Calculated properties

| Compound | System | Functional | Remark | Result |
|---|---|---|---|---|
| SiCl<sub>4</sub> on the Co-precovered (20.5 atoms nm⁻²), Co/Si-terminated CoSi(100) surface | 1.17 nm² surface supercell | r2SCAN+rVV10//rev-vdW-DF2 | the same calculation in rev-vdW-DF2 missed its lab check on clean surfaces; the energy of spin polarization is rev-vdW-DF2's; the slab's lower magnetic state isn't used | ΔE<sub>ads</sub> (negative for stable adsorption) -0.92 eV |
| N<sub>2</sub>H<sub>4</sub> adsorbed on the Ir(111) surface with 1.9 preadsorbed acetylacetonate ligands per nm² | 1.61 nm² cell, acac: acetylacetonate | optB88-vdW//rev-vdW-DF2 | the same calculation in rev-vdW-DF2 missed its lab check on clean surfaces | ΔE<sub>ads</sub> (negative for stable adsorption) -1.61 eV |
| adsorbed C<sub>2</sub>H<sub>2</sub> on Rh(100) | - | optB88-vdW//rev-vdW-DF2 | the same calculation in rev-vdW-DF2 missed its lab check | ΔE<sub>ads</sub> (negative for stable adsorption) -3.20 eV; E<sub>f</sub> (vs. CH<sub>4</sub>(g), H<sub>2</sub>(g)) 1.23 eV |
| SiHCl3 adsorbed on bare rutile TiO2(110) | coverage 0.87 per nm², intact | r2SCAN+rVV10 | not checked against measurements; depends on the slab's thickness; at best metastable, as a reacted form is lower in r2SCAN+rVV10 | binding energy to the surface (negative if bound) -0.82 eV |
| SiH2I2 adsorbed on Si-terminated NbSi2(10-12) precovered with 3.9 N(CH3)2 per nm² | 1.53 nm² cell | rev-vdW-DF2 | this method missed its lab check on clean surfaces; an adsorbed state may be short-lived; it may split as it lands | ΔE<sub>ads</sub> (negative for stable adsorption) -0.38 eV |
| WCl<sub>5</sub> on OH/H-terminated Ge(100)-(2×1), one of each per dimer, with the OH groups all on one side of the dimer row | molecular adsorption, coverage 0.78 nm⁻² | HSE06-D3//r2SCAN+rVV10 | not checked against measurements; a bond of the surface opens | binding energy to the surface (negative if bound) -2.44 eV |
| NF<sub>3</sub> adsorbed at a hydroxylated β-Ga<sub>2</sub>O<sub>3</sub>(010) surface with 5.8 singly coordinated and 5.8 bridging OH per nm² | molecular adsorption, coverage 0.73 nm⁻² | HSE06-D3//r2SCAN+rVV10 | not checked against measurements; at best metastable, as a reacted form is lower in r2SCAN+rVV10 | binding energy to the surface (negative if bound) -0.19 eV |
| SiCl<sub>4</sub> adsorbed at 3.4 acac nm⁻² precoverage on the Si-terminated CoSi<sub>2</sub>(111) surface | 1.49 nm² cell, acac: acetylacetonate | rev-vdW-DF2 | this method missed its lab check on clean surfaces; the surface itself rearranges; the layer rearranges into a lower form than its reference; the layer has a lower arrangement that the search missed | ΔE<sub>ads</sub> (negative for stable adsorption) -0.34 eV |
| SiH2I2 adsorbed on Si-terminated Mo3Si(110) precovered with 14.8 F per nm² | 1.35 nm² cell | r2SCAN+rVV10//rev-vdW-DF2 | the same calculation in rev-vdW-DF2 missed its lab check on clean surfaces; the surface itself rearranges; the layer rearranges into a lower form than its reference; an adsorbed state may be short-lived; it may split as it lands; may include a further rebuilding of the surface | ΔE<sub>ads</sub> (negative for stable adsorption) -0.43 eV |
| HN(CH<sub>3</sub>)<sub>2</sub> at Al-terminated ZrAl<sub>3</sub>(110) (D0₂₃ phase) | - | r2SCAN+rVV10//rev-vdW-DF2 | the same calculation in rev-vdW-DF2 missed its lab check | ΔE<sub>ads</sub> (negative for stable adsorption) -1.35 eV; formation energy referenced to gas-phase CH<sub>4</sub>, NH<sub>3</sub> and H<sub>2</sub> 0.76 eV |
| AlH3(N(CH3)3) adsorbed on Al-terminated RuAl(100) precovered with 3.1 (Cp) per nm² | 1.61 nm² cell | optB88-vdW//rev-vdW-DF2 | the same calculation in rev-vdW-DF2 missed its lab check on clean surfaces | ΔE<sub>ads</sub> (negative for stable adsorption) -1.29 eV |
| Ru(chd)(CO)3 adsorbed on Ru(10-15) | chd: 1,3-cyclohexadiene | rev-vdW-DF2 | this method missed its lab check; some starts fell apart, so it may be short-lived | ΔE<sub>ads</sub> (negative for stable adsorption) -4.40 eV; reaction energy to form it from solid ruthenium and gaseous CH<sub>4</sub>, H<sub>2</sub>O and H<sub>2</sub> 7.62 eV |